Calculations on the reaction Al(Me-amd)I* → AlI* + Me-amd* on Al/Cu-terminated η2-CuAl(001) (axes b < c < a) (Me-amd: N,N'-dimethylacetamidinate) with RPBE//rev-vdW-DF2 (remark: the saddle has no imaginary mode on a rigid slab) yield an activation energy from the adsorbed reactant of 0.73 eV. Calculations on the reaction Sc(acac)3* → Sc(CH3C(O)CHC(CH2)O)(acac)2* + H* on Al/Sc-terminated Al3Sc(111) precovered with 3.4 C2H5 per nm² (2.03 nm² cell, acac: acetylacetonate) with rev-vdW-DF2 (remark: this method missed its lab check on clean surfaces' barriers; the layer rearranges into a higher form than its reference, and a lower one may exist) yield an activation energy from the adsorbed reactant of 1.08 eV. With RPBE//rev-vdW-DF2, we obtain for the reaction Ni(tmeda)(CH3)Cl* → Ni(tmeda)Cl* + CH3* on Al-terminated Ni2Al3(10-11) (tmeda: tetramethylethylenediamine) (remark: a bond is so stretched that an adsorbate may be little more than its pieces) an activation energy from the adsorbed reactant of 0.26 eV. With optB88-vdW//rev-vdW-DF2, we obtain for the reaction Cu(dmap)2* → Cu(dmap)* + dmap* on Al/Cu-terminated θ-CuAl2(101) (dmap: 1-dimethylamino-2-propoxide) (remark: the same calculation in rev-vdW-DF2 missed its lab check; a bond is so stretched that an adsorbate may be little more than its pieces; it probably has a faster way to split) an activation energy from the adsorbed reactant of 0.21 eV. With optB88-vdW//rev-vdW-DF2, we obtain for the dissociation of adsorbed CH₃CHCH₂ into adsorbed CH₂CHCH₂ and adsorbed H on the Si-terminated (011) surface of PtSi (b < a < c setting) precovered with 12.7 Pt per nm² (1.58 nm² cell) (remark: the same calculation in rev-vdW-DF2 missed its lab check on clean surfaces' barriers; the surface itself rearranges; the layer rearranges into a lower form than its reference; the layer has a lower arrangement that the search missed; counts from the reactant's rearranged layer; the layer is metastable) an activation energy from the adsorbed reactant of 0.80 eV. Calculations on the N₂H₄* → 2 NH₂* step on Mo(321) bearing an adlayer of 3.6 N(CH₃)₂/nm² (1.11 nm² cell) with optB88-vdW//rev-vdW-DF2 (remark: the same calculation in rev-vdW-DF2 missed its lab check on clean surfaces' barriers) yield an activation energy from the adsorbed reactant of 0.36 eV, a reverse activation energy relative to the separately adsorbed products of 3.50 eV and a coverage-induced shift of the transition-state energy from its clean-surface value, both relative to the gas phase of 0.91 eV. With optB88-vdW//rev-vdW-DF2, we obtain for the elementary step SiH₃CH₃* → CH₃* + SiH₃* over the Si termination of NiSi₂(111) in the presence of preadsorbed nickel (15.6 atoms/nm²) (1.15 nm² cell) (remark: the same calculation in rev-vdW-DF2 missed its lab check on clean surfaces' barriers) an activation energy from the adsorbed reactant of 0.85 eV, a reverse activation energy relative to the separately adsorbed products of 0.53 eV and an apparent activation energy relative to the gas-phase reactant of -0.54 eV. Calculations on Si₃H₈(ads) → SiH₃SiHSiH₃(ads) + H(ads) on RhSi(011) (MnP structure, b < a < c), Si termination, Si precoverage 12.6 nm⁻² (1.58 nm² cell) with optB88-vdW//rev-vdW-DF2 (remark: the same calculation in rev-vdW-DF2 missed its lab check on clean surfaces' barriers; the search may have missed a lower arrangement of the layer) yield an activation energy from the adsorbed reactant of 0.29 eV, a reverse activation energy relative to the separately adsorbed products of 1.08 eV and an apparent activation energy relative to the gas-phase reactant of -0.40 eV. With RPBE//rev-vdW-DF2, we obtain for the reaction Si2H6* → SiH3SiH2* + H* on Si-terminated CoSi2(111) precovered with 2.7 Me-amd per nm² (1.49 nm² cell, Me-amd: N,N'-dimethylacetamidinate) (remark: the layer has a lower arrangement that the search missed) an activation energy from the adsorbed reactant of 1.46 eV and an apparent activation energy relative to the gas-phase reactant of 1.31 eV. With RPBE//rev-vdW-DF2, we obtain for the cleavage of HCOOH* into CHOH* and O* on the (0001) face of ruthenium predosed with 3.1 Me-amd per square nanometre (1.59 nm² cell, Me-amd: N,N'-dimethylacetamidinate) (remark: the reactant is unbound in this method, so this means little) an activation energy from the adsorbed reactant of 1.34 eV. With RPBE//rev-vdW-DF2, we obtain for the reaction Ti(N(CH3)2)2Cl2* → Ti(CH3NCH2)(N(CH3)2)Cl2* + H* on Si/Ti-terminated Ti5Si3(0001) (remark: the program warned about an electronic state; the barrier may be far too high, as the path may not begin at the reactant's lowest pose; it probably has a faster way to split) an activation energy from the adsorbed reactant of 0.71 eV and an apparent activation energy relative to the gas-phase reactant of -0.48 eV. With RPBE//rev-vdW-DF2, we obtain for the fragmentation of surface-bound Ta(CH₃)₃Cl₂ into surface-bound Ta(CH₃)₂Cl₂ and CH₃ on aluminum-terminated Al₃Ta(110) with 17.2 predeposited aluminum atoms per square nanometer (1.4 nm² cell) (remark: DFT didn't follow the whole path; the reactant is unbound in this method, so this means little) an activation energy from the adsorbed reactant of 1.16 eV. With optB88-vdW//rev-vdW-DF2, we obtain for surface decomposition of AlFI₂* to AlI₂* + F* on the Al termination of NiAl(100) (remark: the same calculation in rev-vdW-DF2 missed its lab check) an activation energy from the adsorbed reactant of 0.43 eV and an apparent activation energy relative to the gas-phase reactant of -2.62 eV. Calculations on the reaction IrCp(CO)2* → Ir(cyclo[CCHCHCHCH])(CO)2* + H* on Ir(111) precovered with 5.6 NH per nm² (1.61 nm² cell) with optB88-vdW//rev-vdW-DF2 (remark: the same calculation in rev-vdW-DF2 missed its lab check on clean surfaces' barriers; the layer rearranges into a lower form than its reference; the layer has a lower arrangement that the search missed; counts from the reactant's rearranged layer; the top may be too high, as its layer is in a higher form than the reactant's; the search may have missed a lower arrangement of the layer) yield an activation energy from the adsorbed reactant of 1.43 eV. Calculations on the reaction SiCl3CH3* → CH3* + SiCl3* on Ni/Si-terminated NiSi(010) (axes b < a < c) with optB88-vdW//rev-vdW-DF2 (remark: the same calculation in rev-vdW-DF2 missed its lab check; a lower path, on which other bonds change too, may exist; only an estimate, as no saddle converged) yield an activation energy from the adsorbed reactant of 1.70 eV and an apparent activation energy relative to the gas-phase reactant of 1.17 eV. With optB88-vdW//rev-vdW-DF2, we obtain for the reaction Al(N(CH₃)₂)3I* → Al(N(CH₃)₂)3* + I* on Al-terminated D023-ZrAl₃(110) (remark: the same calculation in rev-vdW-DF2 missed its lab check) an activation energy from the adsorbed reactant of 0.60 eV.